Calculated properties

| compound | space group | functional | result |
|---|---|---|---|
| rhombohedral Zn5Mg2Se2Te5 | R3m, #160 | GGA-PBEsol | directional harmonic mean hole mass ⟨1/mh*⟩⁻¹ 0.257 m_0 |
| monoclinic NbAg2LiSeS3 | Cm, #8 | r²SCAN | formation energy per atom -0.81 eV per atom |